Calculated properties

At the SevenNet-0 (machine-learned potential) level, ScInN2 (P4/mmm) (+3% uniaxial strain along [001]) shows a lowest zone-center optical phonon frequency (negative if imaginary) of 153.4 cm^-1.
According to SevenNet-l3i5 (machine-learned potential), LiAg₂ (P2/m) (under uniaxial strain of +0.5% in the [010] direction) has a lowest zone-center optical phonon frequency (negative if imaginary) of 49.96 cm^-1.
According to GGA-PBEsol, TiWPtAl (P4mm) has a lowest zone-center optical phonon frequency (negative if imaginary) of 116.3 cm^-1.
At the MACE-MPA-0 (machine-learned potential) level, Bi₂PbSnO₆ (R3̄) shows a lowest zone-center optical phonon frequency (negative if imaginary) of 51.73 cm^-1.
According to GGA-PBE, 2H delafossite copper gallium oxide has a lowest zone-center optical phonon frequency (negative if imaginary) of 44.30 cm^-1.
At the PET-OMat-S (machine-learned potential) level, K₃Na₃Li₆As₄ (Cm) shows a lowest zone-center optical phonon frequency (negative if imaginary) of 37.89 cm^-1.
At the GGA-PBE level, TlInP₂ (R3m) (+2% equibiaxial strain in (112̄0), other strain components zero) shows a lowest zone-center optical phonon frequency (negative if imaginary) of 45.16 cm^-1.
At the PBEsol+D3(BJ) level, InAlSb₂ (P4̄m2) shows a lowest zone-center optical phonon frequency (negative if imaginary) of 42.56 cm^-1.
At the GGA-PBEsol level, hexagonal close-packed nickel (+3% equibiaxial strain in (0001), other strain components zero) shows a lowest zone-center optical phonon frequency (negative if imaginary) of 139.3 cm^-1.
According to r²SCAN, SrPtSb (P-6m2) (+1.5% biaxial strain in the (0001) plane) has a lowest zone-center optical phonon frequency (negative if imaginary) of 78.79 cm^-1.
At the vdW-DF-C09 level, ScBi2AlO6 (R3) shows a lowest zone-center optical phonon frequency (negative if imaginary) of 102.3 cm^-1.
At the GGA-PBEsol level, Al₃PAs₂ (Imm2) shows a lowest zone-center optical phonon frequency (negative if imaginary) of 91.90 cm^-1.